[optB88-vdW//r²SCAN+rVV10] OH-terminated amorphous HfO2 (6.7 OH nm⁻²), reaction C8H17S* + H* → OctSH at a full inhibitor layer of 1-octanethiol (bound by OctSH + OH* → C8H17S* + H2O; 4.2 per nm²), in-plane cell area 1.19 nm² (remark: r2SCAN+rVV10 missed its lab check on layers' densities and losses; one patch of a glass that a learned potential made): activation energy = 0.61 eV, reaction energy to the adsorbed products = -0.34 eV, reaction energy to the separated products = 1.56 eV, desorption energy of the gaseous by-product = 1.90 eV